Computed values

| Compound | Symmetry | Case | Theory | Remark | Energy difference ΔE with respect to the P3m1 arrangement having 20% dissimilar-atom pairs [meV/atom] |
|---|---|---|---|---|---|
| ordered Sn0.125Ge0.625Si0.25 | P3m1, #156 | P3m1 atomic arrangement with 10% mixed pairs | DFT (LDA) | doubtful: it includes the strain energy of another functional's geometry | 0.044 |
| ordered Mg0.5Cd0.25Zn0.25O | P3m1, #156 | P3m1 atomic arrangement with 40% mixed pairs | SevenNet-0 (machine-learned potential) | - | 0.844 |
| ordered In0.5Ga0.25Al0.25P | P3m1, #156 | P3m1 atomic arrangement with 30% mixed pairs | GFN1-xTB (tight binding) | - | -21.68 |